Ag2Mg(CO3)2 [C2/m, monoclinic]
functional: r2SCAN
CBM effective mass: 0.52 m0

Fe(NH3)2C2O4 [C2/c, monoclinic]
functional: r2SCAN+U+rVV10
CBM effective mass: 5.20 m0

Na2Se3 [Pnma, orthorhombic]
functional: r2SCAN
CBM effective mass: 0.44 m0

Mg2MoO4 [P4122, tetragonal]
functional: r2SCAN+U
CBM effective mass: 2.80 m0

C10H24CoN2O16S2 [P-1]
functional: r2SCAN+U+rVV10
CBM effective mass: 5.60 m0

C18H14N2O4S [P-1, triclinic]
functional: r2SCAN+rVV10
CBM effective mass: 3.20 m0

RbNaSnF6 [Pbcn, orthorhombic]
functional: r2SCAN
CBM effective mass: 0.69 m0

Mg5TiO4(BO3)2 [Pmc21, orthorhombic]
functional: r2SCAN
CBM effective mass: 4.80 m0